Compound  Space group  Case  Method  net magnetization [μ_B/atom]  lab value
CoPd  P4/mmm  -1% biaxial strain in the (001) plane  GGA-PBEsol  1.10  unstrained CoPd (phase not stated): saturation moment per atom = 1.16 μB